| compound | space group | theory | hyperbolic bandwidth [eV] | mean imaginary part of the interband dielectric function from 800 to 2500 nm |
|---|---|---|---|---|
| dinickel germanide (Ni2Ge) | P21/m | r2SCAN meta-GGA | 0.00 | 47 |
| LaCuZn | C2/m | r2SCAN meta-GGA | 0.00 | 45 |
| ZnAl | P4/nmm | r2SCAN meta-GGA | 0.00 | 72 |
| ScZrGa | I4mm | r2SCAN meta-GGA | 0.00 | 35 |